ZB indium monophosphide, under 6 GPa pressure by WC → hole conductivity effective mass (directional harmonic mean) 0.157 mₑ [experiment: InP (F-43m) at ambient pressure: hole mass 0.56 m_e (300 K)]